First-principles data

Formula	Symmetry	System	Theory	Remark	Result
Ba₂N (112̄0)	No. 166	7.8 Å film	DFT (r2SCAN)	-	electronic density of states near the Fermi level (within about 0.2 eV) 0.449 states/eV per atom
BaPtSb (112̄0)	No. 187	11.5 Å film	DFT-PBE	-	electronic density of states near the Fermi level (within about 0.2 eV) 0.676 states/eV per atom
WMoN2	P3m1	-	DFT-PBEsol	-	electronic density of states near the Fermi level (within about 0.2 eV) 0.644 states/eV per atom; G_VRH 77.48 GPa; Young's modulus (Voigt–Reuss–Hill average) 214.1 GPa; elastic constant C11 374.4 GPa; elastic constant C12 208.3 GPa; elastic constant C13 250.8 GPa
ZrTaC₂	No. 123	-	DFT-PBE	-	electronic density of states near the Fermi level (within about 0.2 eV) 0.288 states/eV per atom; average electron speed at the Fermi level 7.385 10⁵ m/s
Ru₂Rh (001)	No. 15	6.4 Å film	DFT-PBE	-	electronic density of states near the Fermi level (within about 0.2 eV) 1.425 states/eV per atom
VNbO₄ (100)	No. 113	4.7 Å film	DFT (LDA)	-	electronic density of states near the Fermi level (within about 0.2 eV) 0.503 states/eV per atom; spin polarization near EF 91.53 %; highest spin moment of any atom 1.627 μB
2H-NbS₂	-	free-standing 2D crystal, 4 layers	DFT (r2SCAN)	-	electronic density of states near the Fermi level (within about 0.2 eV) 0.895 states/eV per atom
SnCuO₂	No. 99	free-standing 2D crystal, 3 layers	DFT (LDA)	doubtful	electronic density of states near the Fermi level (within about 0.2 eV) 0.476 states/eV per atom
V₃Mn (010)	No. 65	4.2 Å film	DFT-PBE	doubtful	electronic density of states near the Fermi level (within about 0.2 eV) 1.817 states/eV per atom
MoSiC₂ (112̄0)	No. 186	7.7 Å film	DFT (r2SCAN)	-	electronic density of states near the Fermi level (within about 0.2 eV) 0.423 states/eV per atom
MgSiP₂	No. 166	-	DFT (r2SCAN)	-	electronic density of states near the Fermi level (within about 0.2 eV) 0.321 states/eV per atom; average electron speed at the Fermi level 5.732 10⁵ m/s
In₃Sr (0001)	No. 194	5.0 Å film	PBE+D3(BJ)	doubtful	electronic density of states near the Fermi level (within about 0.2 eV) 0.653 states/eV per atom